dangling bond of O3≡Si• type near the SiO2/Si0.75Ge0.25(001) interface (Si0.75Ge0.25 strained to Si), 3.6 Å into the amorphous SiO2 from interface 2, total charge 0, reaction: Si-H + H2S → Si-SH + H2 by r2SCAN (remark: one path at one site in one model; the products have a lower arrangement; not checked against measurements) → final-state energy relative to the isolated neutral passivated site and gas-phase H2S -0.17 eV